DFT results

Ti12NiAl3 (P4/mmm) was studied in r2SCAN, where its mass density equals 4.56 g cm⁻³.